Computed values

transition-state theory on HSE06-D3(BJ)//r²SCAN+rVV10 run on amorphous Al2O3 with 7.2 OH/nm², reaction [C2H3O2]* + MoCp2H2 → H* + [C2H3O2]MoH(C5H5)2* (MoCp2H2 = bis(cyclopentadienyl)dihydridomolybdenum) at a full inhibitor layer of acetic acid (bound by AcOH + OH* → C2H3O2* + H2O; 5.4 per nm²), 1.11 nm² surface unit cell, gas-phase pressure of 10 Pa (remark: not checked against measurements; a higher saddle may lie on the way; an unconfirmed saddle; one patch of a glass that a learned potential made; other bonds change too; the product can fall back, so it assumes a further step that takes 1 s; the reference layer relaxed to a lower form; the slab has a lower form; with estimated vibrations) finished: log10 of the net rate per site in s⁻¹, ignoring competing reactions (150 °C) = -36.4, log10 of the net rate per site in s⁻¹, ignoring competing reactions (250 °C) = -29.6, log10 of the net rate per site in s⁻¹, ignoring competing reactions (350 °C) = -25.4
HSE06 on r²SCAN geometries run on non-crystalline In-Zn oxide of metal composition In:Zn = 1:3, O atom (bonded to 4 Zn at 1.96 to 2.00 Å), defect-free quenched configuration #4 (remark: such values missed their lab check; a learned potential made the glass) finished: quadrupole coupling C_Q of ¹⁷O = -3.78 MHz
rev-vdW-DF2 run on substitutional defect P_S in an unsupported 2H-WS2 sheet one monolayer thick (remark: a lower bound, as the guest's own compounds aren't counted; not checked against measurements) finished: formation energy when neutral (W-rich, with P from black P) = 0.84 eV, formation energy when neutral (S-rich, with P from black P) = 2.08 eV
PBE0-D3(BJ)/SMD//B3LYP-D4 run on Si(CH3)2F–OSiH3 + H3PO4 (aqueous Si–O cleavage, low-k organosilicate cluster model), 3 additional explicit water molecules, 1 M etchant, associative mechanism (remark: this method missed its lab check; the change with temperature is unreliable) finished: log10 of the Eyring rate per bond in s⁻¹ (80 °C, 1 mol/L of etchant) = -1.1, log10 of the Eyring rate per bond in s⁻¹ (160 °C, 1 mol/L of etchant) = -0.6